First-principles data

We ran DFT (r2SCAN) on the (100) surface of AgSnVO5 (C2/c) (ending in O over O and AgSnVO) and found that its Δz of surface O (positive away from the slab center) is -0.10 Å.
We ran r²SCAN+rVV10 with HSE06 band edges on N incorporated on the Se sublattice in cadmium zinc selenide (Cd2ZnSe3) (Imm2) (2b site (0, 0.5, 0.72), under growth conditions most favorable to the defect) (remark: further charges may be stable) and found that its E_form at the VBM (q = +1) is 3.89 eV, its E_form at the VBM (q = 0) is 3.25 eV and its E_form at the VBM (q = -1) is 3.37 eV.
When the (0001) face of magnesium platinum silicide (Mg2PtSi) (P6_3/mmc) (top layer Mg, then PtSi) is calculated with DFT (r2SCAN), the Δz of surface Mg (positive away from the slab center) is -0.09 Å.
When a self-localized hole in magnesium tantalum iridium antimonide (MgTa2Ir3Sb3) (Cc) is calculated with DFT (r2SCAN) (remark: no self-trapped carrier was found), the self-trapping energy is 0.00 eV.
When the (100) face of terbium tungsten carbide (TbWC2) (Pnma) (top layer C, then C and TbW) is calculated with DFT (r2SCAN), the surface energy per unit area is 2.4 J/m².
When Si incorporated on the Ga sublattice in Ga5As3Se3 (Pmm2) (on the 2g position, fractional coordinates 0, 0.34, 0.01) is calculated with r²SCAN+rVV10 with HSE06 band edges, the (+/0) thermodynamic transition level above the valence band edge is 1.41 eV and the (+/0) thermodynamic transition level below the conduction band edge is 0.06 eV.
We ran r²SCAN with HSE06 band edges on Al on Mg's site in CaMg(AsO4)F (C2/c) (in the growth that favours it most) and found that its defect formation energy with EF halfway between the VBM and CBM is -0.16 eV.
We ran DFT (r2SCAN) on a (0001)-oriented 4H-barium ruthenium trioxide surface (P6_3/mmc) (top layer BaO3, then Ru) and found that its vacuum work function is 3.6 eV.
When a random alloy of Ba0.762Pb0.238TiO3 (P4mm) is calculated with DFT (r2SCAN), the mean separation between nearest-neighbor barium and oxygen atoms is 2.85 Å and the mean separation between nearest-neighbor lead and oxygen atoms is 2.86 Å.
When Ba incorporated on the Si sublattice in 4H-carborundum (2a (0, 0, 0)) is calculated with DD-RSH-CAM, the zero-phonon line for electron capture in charge state 0 is 1.72 eV, the E_rel (e⁻ capture at q = 0) is 0.38 eV, the avg. phonon energy (e⁻ capture at q = 0) is 72 meV, the lower bound on the electron–phonon coupling strength (Huang–Rhys S) for electron capture at defect charge 0 is 5.3, the classical barrier height Eb for radiationless electron capture at defect charge 0 is 1.16 eV and the luminescence band maximum for radiative capture of an electron by the defect with charge 0 is 1.33 eV.
We ran r²SCAN+U on the (001) face of sodium copper chromium fluoride (Na2CuCrF7) (Pnma) (top layer 2 F, then NaCr, from the bulk band edges) and found that its ionization potential is 5.6 eV.
We ran DFT (r2SCAN) on the (010) face of aluminum iridium oxide (AlIrO4) (Cmmm) (top layer O, then AlIrO2) and found that its vacuum work function is 6.6 eV.
When the (010) face of barium niobium oxide (Ba5Nb2O10) (Cmc2_1) (top layer O, then 2 Ba and O, from the bulk band edges) is calculated with hybrid DFT (HSE06), the ionization potential is 4.4 eV.
We ran DFT (r2SCAN) on the random-alloy phase of AgCuCdSiS4 (Pmn2_1) and found that its formation energy is -0.6 eV per atom.
We ran r²SCAN+rVV10 with HSE06 band edges on interstitial H in Ba13Sn8Si6As22 (I-42m) (in the growth that favours it most) and found that its defect formation energy with EF halfway between the VBM and CBM is 1.07 eV.
When interstitial H in wurtzite-derived magnesium germanium nitride (under the most favorable growth conditions for the defect) is calculated with r²SCAN with HSE06 band edges, the defect formation energy with EF halfway between the VBM and CBM is 1.40 eV.